Computed values

When tetragonal Co3Cu5 [P4/mmm] (pH: 0, face: (0 0 1)) is calculated with RPBE, the potential at which H adsorbs in RPBE is -0.14 V and the electrosorption valency of H in RPBE is 1.